Computed values

We ran PBEsol on KLaTi2O6 (space group I-42m, No. 121) and found that its lowest optical phonon at the zone centre (negative if imaginary) is -56.52 cm⁻¹. When Na2ClBr (space group R-3m, No. 166) is calculated with LDA, the volume is 22.3 Å³/atom. We ran r²SCAN+rVV10 on S-site P (site 3 of 3) in WMo3S3Te5 (space group P1, No. 1) (1 in every 6 substituted) and found that its substitution energy is 1.54 eV. When Rb2TeBr5Cl (space group I4mm) is calculated with MACE-MPA-0 (machine-learned potential), the energy of formation is -1.26 eV/atom. In experiments on Pd (fcc, Fm-3m), the mean surface energy is 2.1 J/m². We ran PBEsol on the (111) surface of Pd (space group Fm-3m) (8.9 Å film) and found that its surface energy is 1.74 J/m2. We ran PET-MAD-S 1.6+D3(BJ) (machine-learned potential) on a 2D form of In4Se3S (space group C2/m, No. 12) (2 ML) and found that its cleavage energy is 0.33 J/m2. We ran PBE on the orthorhombic Mo2C(0 1 0) surface (film thickness 6.0 Å) and found that its density of states within about 0.2 eV of the Fermi level is 0.771 states/eV per atom. We ran PBE on the KTlBr2(11-20) surface (space group P-3m1, No. 164) (film thickness 6.8 Å) and found that its calculated smallest direct gap is 2.866 eV.